{"formula": "Co3Cr5", "sg": "Cmmm", "xc": "MACE-MPA-0 (machine-learned potential)", "lowest zone-center optical phonon frequency (negative if imaginary) [cm^-1]": 99.29}